DFT results

| Crystal | Symmetry | Theory | Shear modulus [GPa] | Young's modulus [GPa] |
|---|---|---|---|---|
| Cs3Fe2GaO6 | No. 4 | r²SCAN | 27 | 70 |
| NaLiS | No. 62 | r2SCAN+rVV10 | 29 | 71 |
| Na4Cu5O10 | No. 12 | r²SCAN | 24 | 63 |
| Ca3FeO5 | P63/mmc | r²SCAN | 68 | 173 |
| Zn3Mn5O8 | No. 186 | r2SCAN+U | 31 | 85 |
| TiNbMn4 | No. 186 | r²SCAN | 99 | 213 |
| Ca2FeO4 | No. 64 | r²SCAN | 71 | 181 |
| MgB2C2 | No. 64 | r²SCAN | 112 | 274 |
| MnIrSi | P-62m | r²SCAN | 96 | 248 |
| (NH4)4P4O12 | No. 64 | r2SCAN+rVV10 | 10 | 28 |
| Mg5VO6 | No. 166 | r²SCAN | 119 | 289 |
| LuCuCo2O4 | No. 164 | r2SCAN+U | 39 | 106 |